DFT results

With PBEsol, we obtain for MnPtS$_{2}$ (R$\bar{3}$m) (spin-restricted) a density of states within about 0.4 eV of the Fermi level of 1.197 states/eV per atom and an energy relative to the ferromagnetic start of 358.4 meV per Mn atom.